Q: What does r2SCAN on r2SCAN+rVV10 geometries give for a free-standing (010) film of 6 cation layers cut from polar orthorhombic (Pca21) Hf0.5Zr0.5O2 (polar axis c, Hf and Zr in alternate planes, 2×1 cell, bare, doped with 1 Si for Hf per 53 Å² cell, dopants in the second cation layer) (remark: not checked against measurements)?
A: The E_sol (α-cristobalite in, m-HfO2 out) is -0.028 eV per Si and the change in the vacuum level difference across the slab relative to the undoped slab (surface closer to the dopants minus surface farther away) is 0.13 eV.

Q: What does r2SCAN on r2SCAN+rVV10 geometries give for a free-standing (001) film of 6 cation layers cut from antipolar orthorhombic (Pbca) HfO2 (indexed on a 10.0 × 5.2 × 5.0 Å cell, bare, doped with 1 Si for Hf per 52 Å² cell, dopants in the outermost cation layer) (remark: not checked against measurements)?
A: The E_sol (α-cristobalite in, m-HfO2 out) is -0.197 eV per Si and the change in the vacuum level difference across the slab relative to the undoped slab (surface closer to the dopants minus surface farther away) is -1.34 eV.

Q: What does LDA on r2SCAN+rVV10 geometries give for a freestanding (001)-oriented antipolar Pbca ZrO2 thin film with a thickness of 6 cation layers (bare surfaces, (hkl) referred to 10.1 × 5.3 × 5.1 Å, 1 Si-for-Zr substitution per 53 Å² cell, dopants in the middle layers) (remark: not checked against measurements)?
A: The E_sol (α-cristobalite in, m-ZrO2 out) is 2.070 eV per Si and the absolute change on doping in the vacuum-level difference between the two faces is 0.23 eV.